r²SCAN+D3(BJ)-ATM predicts that MgZnSnO4 [Imma, #74] (remark: doubtful) has a hole mass (harmonic mean over directions) of 2.176 m_e.

PBE+D3(BJ) gives a sheet of BiSbSeTe2 [R3m] (2 layers) a hole mass (harmonic mean over directions) of 0.274 m_e.

optB86b-vdW gives Sn3O4 [P42/mbc] a hole mass (harmonic mean over directions) of 1.065 m_e.

revPBE+D3(BJ) predicts that ordered GeAs0.5P0.5 [Cm, #8] has a hole mass (harmonic mean over directions) of 0.331 m_e.

revPBE gives La2YH6F3 [R-3m] (remark: doubtful) a hole mass (harmonic mean over directions) of 0.243 m_e.

r²SCAN+rVV10 gives Hf3Se5Te [R3, #146] a hole mass (harmonic mean over directions) of 0.249 m_e.

DFT (PBEsol) predicts that Mg4TeS3 [Pm-3m] has a hole mass (harmonic mean over directions) of 0.404 m_e, a shear modulus (Hill average) of 45.61 GPa, a Young's modulus (Hill average) of 111.8 GPa, a highest zone-centre vibration of the computed cell of 339.6 cm⁻¹, an energy of mixing from MgTe and MgS in the Fm-3m structure of 120.9 meV/atom and a Poisson's ratio (Hill average) of 0.226.

DFT (r2SCAN) gives Si3GeSn2 [Imm2] a hole mass (harmonic mean over directions) of 0.128 m_e.

DFT (PBEsol) gives InGa5Al4Sb10 [Pm] (remark: doubtful: the gap is so narrow that the bands may be inverted) a hole mass (harmonic mean over directions) of 0.059 m_e.

DFT (PBE) predicts that K2Na5AgSe4 [Cm, #8] has a hole mass (harmonic mean over directions) of 1.321 m_e.

DFT (PBEsol) predicts that HfGeSi4N8 [Pm, #6] has a hole mass (harmonic mean over directions) of 1.263 m_e.

DFT (PBEsol) predicts that CsRbPtCl6 [F-43m, #216] has a hole mass (harmonic mean over directions) of 2.911 m_e, a shear modulus (Hill average) of 7.17 GPa, a Young's modulus (Hill average) of 18.05 GPa, a highest zone-centre vibration of the computed cell of 335.8 cm⁻¹, an energy of mixing from Cs2PtCl6 and Rb2PtCl6 in the Fm-3m structure of 2.350 meV/atom and a Poisson's ratio (Hill average) of 0.258.

DFT (r2SCAN) gives a free-standing 2D crystal of beta-TeO2 (2 layers) a hole mass (harmonic mean over directions) of 0.574 m_e.

DFT (LDA) predicts that PbSnO2 [P4mm, #99] has a hole mass (harmonic mean over directions) of 3.613 m_e.

DFT (PBEsol) gives a sheet of InGaS2 [R3m] (1 layer) a hole mass (harmonic mean over directions) of 3.282 m_e.

r²SCAN+D4 gives a free-standing 2D crystal of ordered InSe0.5S0.5 [R3m, #160] (2 layers) a hole mass (harmonic mean over directions) of 5.291 m_e.

WC gives InGaAlP3 [Cm, #8] a hole mass (harmonic mean over directions) of 0.231 m_e.

DFT (LDA) predicts that NaLiSe [F-43m, #216] has a hole mass (harmonic mean over directions) of 0.664 m_e.

DFT (PBE) gives Sn2HfGe3Si2O16 [Pmm2] a hole mass (harmonic mean over directions) of 1.566 m_e.

DFT (PBE) predicts that ordered InAl0.75Ga0.25O3 [R3, #146] (remark: doubtful) has a hole mass (harmonic mean over directions) of 3.155 m_e.

r²SCAN+rVV10 gives GeSb2SeTe3 [R3m, #160] a hole mass (harmonic mean over directions) of 0.661 m_e.

DFT (PBEsol) gives LiNbS3 [R-3] a hole mass (harmonic mean over directions) of 0.788 m_e, a shear modulus (Hill average) of 24.17 GPa, a Young's modulus (Hill average) of 60.94 GPa, an elastic constant C11 of 88.07 GPa and an elastic constant C12 of 28.45 GPa.

PBE+D3(BJ) predicts that ordered HfSe1.5S0.5 [Cm, #8] has a hole mass (harmonic mean over directions) of 0.319 m_e and an energy of mixing from HfS2 and HfSe2 in the P-3m1 structure of 1.385 meV/atom.

DFT (PBEsol) predicts that a free-standing 2D crystal of HfPtS2Se2 [Pm, #6] (1 layer) has a hole mass (harmonic mean over directions) of 0.304 m_e.